r2SCAN+rVV10 run on Fe2Ni2PdAs4 in Pmn21 finished: magnetic moment per atom = 0.01 μB per atom